Computed values

Task: estimate the r2SCAN+rVV10 result for SnHfGeSiO8 (Pm) (remark: doubtful: it includes the strain energy of another functional's geometry).
Answer: formation energy referenced to the Pm phases of SnGe2SiO8 and SnHf2SiO8 19.16 meV per atom